First-principles data

1. ZrVPb (space group I4/mmm), on the lattice of ZrVSb: PBEsol (remark: without LO-TO splitting) top zone-centre optical mode 283 1/cm